Computed values

With r2SCAN, we obtain for Ba3CrN3 (P63/m) a Re(ε) at 633 nm of 6.8 and an imaginary part of the dielectric function at 633 nm of 3.2.
With r2SCAN, we obtain for Nb₄Rh₅Zn (P4/mmm) a Re(ε) at 633 nm of -1.5 and an imaginary part of the dielectric function at 633 nm of 34.
Calculations on V₂Mo₈Al (C2/m) with r2SCAN yield a Re(ε) at 633 nm of -3.1 and an imaginary part of the dielectric function at 633 nm of 33.
With r2SCAN, we obtain for TaWB3 (Cmcm) a Re(ε) at 633 nm of -15 and an imaginary part of the dielectric function at 633 nm of 30.
With r2SCAN+rVV10, we obtain for PtPb₃Bi (P4₂/mnm) a Re(ε) at 633 nm of -11 and an imaginary part of the dielectric function at 633 nm of 26.
With r2SCAN, we obtain for Pd₆Cu₂Si (P4₂/mnm) a Re(ε) at 633 nm of -8.3 and an imaginary part of the dielectric function at 633 nm of 18.
With r2SCAN, we obtain for Ag₃Zn₅ (Cmmm) a Re(ε) at 633 nm of -21 and an imaginary part of the dielectric function at 633 nm of 17.
Calculations on CuAu₅Al₄ (Immm) with r2SCAN yield a Re(ε) at 633 nm of -8.7 and an imaginary part of the dielectric function at 633 nm of 20.